compound; space group; case; theory; remark; result
low-cristobalite SiO2(101) (single-silanol coverage: 4.9 nm⁻²); -; gain peak (mostly the antisymmetric deformation of CH3 bonded to Si) in the infrared difference spectrum (after less before, reacting groups only, field normal to the surface, 20 cm-1 line width) of the step O-H* + SiMe3(OMe) → O-SiMe2(OMe)* + CH4, 1.6 nm² cell; r2SCAN+rVV10; "such values missed their lab check in r2SCAN+rVV10; the product may have lower forms"; harmonic frequency ω 1444 cm-1
Ru(0001), with a quarter layer of O in hcp hollows (2×2); -; band of the Ru-O stretch of O bonded to Mo and Ru (one mode per cell) at the reacting site after the step MoO2Cl2 → MoO2Cl* + Cl*, 1.0 nm² cell; r2SCAN+rVV10; "such values missed their lab check in r2SCAN+rVV10; the product may have lower forms"; harmonic frequency ω 360 cm-1
H-terminated Si(110) (apart from the reaction site); -; "band of the Si-C stretch of CH3 bonded to Si (mixed with the wag of SiH2 bonded to C and Ge; one mode per cell) at the reacting site after the step SiH3CH3(g) → SiH2CH3* + H* (at two bonded surface atoms (bare Ge and bare Ge)), 1.3 nm² cell"; PBEsol; the product may have lower forms; harmonic frequency ω 692 cm-1
3C-SiC; F-43m; Al on Si's site next to interstitial H, 3C polytype, charge 0, Cs symmetry, local vibrational mode: the highest of 3, mainly a stretch of C-H; RPBE at r2SCAN's lattice; rough, as the stretch pulls hard on its neighbours; harmonic frequency ω 2719 cm-1
uncovered (111) face of iridium; -; "band of the skeletal bend at N bonded to two C and two Ir (mixed with the skeletal bend at Ir bonded to 9 Ir and N; the 3rd highest in wavenumber of 3 such; one mode per cell) at the reacting site after the step Ti(NMe2)4 → Ti(NMe2)3* + NMe2*, 1.0 nm² cell"; rev-vdW-DF2; "such values missed their lab check in r2SCAN+rVV10; the product may have lower forms"; harmonic frequency ω 323 cm-1
a-InGaZnO4 surface at a coverage of 6.9 OH/nm²; -; "band of the rock of CH3 bonded to C (mixed with the twist of CH2 bonded to C and Zn; the lower in wavenumber of 2 such; 2 modes per cell) at the reacting site after the step O-H* + ZnEt2 → O-ZnEt* + C2H6, 1.2 nm² cell"; r2SCAN+rVV10; "such values missed their lab check in r2SCAN+rVV10; one small patch, and a learned potential made the glass; noisy force constants; the product may have lower forms"; "intensity-weighted band center in the harmonic approximation 955 cm-1; harmonic freq. (deuterated, H → D) 703 cm-1"
a-Si3N4 with 4.3 NH2 sites/nm² and 4.3 NH sites/nm²; -; "band of the rock of CH3 bonded to N (the 3rd highest in wavenumber of 4 such; 3 modes per cell) at the reacting site after the step N-H* + Hf(NMe2)4 → N-Hf(NMe2)3* + HNMe2, 1.2 nm² cell"; PBEsol; "such values missed their lab check in r2SCAN+rVV10; one small patch, and a learned potential made the glass; the product may have lower forms"; intensity-weighted band center in the harmonic approximation 1101 cm-1
bare GaN(10-10) surface with no adsorbates; -; "band of the antisymmetric Ga-N stretch of N bonded to three Ga and Si (the higher in wavenumber of 2 such; one mode per cell) at the reacting site after the step SiMe3(NMe2) → SiMe3* + NMe2*, 1.0 nm² cell"; rev-vdW-DF2; the product may have lower forms; harmonic frequency ω 574 cm-1
OH-terminated monoclinic ZrO2(-111) (4.5 bridging OH nm⁻²); -; "band of the bend of OH bonded to Hf and two Zr (the higher in wavenumber of 2 such; one mode per cell) at the reacting site before the step O-HfCl3* + H2O → O-HfCl2(OH)* + HCl (earlier: HfCl4 binds at O-H and loses Cl as HCl), 1.3 nm² cell"; rev-vdW-DF2; such values missed their lab check in r2SCAN+rVV10; harmonic frequency ω 857 cm-1
Mo(110) covered by half a monolayer of O in 3-fold hollow sites with (2×1) periodicity; -; band of the symmetric C-H stretch of CH3 bonded to Si (3 modes per cell) at the reacting site after the step SiMe3(NMe2) → SiMe3* + NMe2*, 1.1 nm² cell; rev-vdW-DF2; "such values missed their lab check in r2SCAN+rVV10; the product may have lower forms"; intensity-weighted band center in the harmonic approximation 2930 cm-1
baddeleyite-type HfO2; -; W_{Hf}–Si_{Hf} center, charge 0, C1 symmetry, local vibrational mode: the 2nd highest of 2, mainly a stretch of O-Si; r2SCAN; "its lab check passed, but had no case like this; may lie within the host's longitudinal optical band"; "harmonic frequency ω 859 cm-1; ω_harm (defect ²⁸Si → ³⁰Si) 852 cm-1; harmonic frequency ω with an O atom 1.66 Å away from the defect's Si labeled as ¹⁸O instead of ¹⁶O 832 cm-1"